| formula | symmetry | system | method | remark | transition level above valence band (+1/0) [eV] | transition level below conduction band (+1/0) [eV] |
|---|---|---|---|---|---|---|
| ScAl7N8 | Cm | substitutional Mg on the Al site, ordered-alloy cell, site 2a, N coordination number 4, mean interatomic distance to these N atoms 1.91 Å | DD-RSH-CAM | the carriers may be the host's own; a charge may not be stable; this method missed its lab check | 0.96 | 5.04 |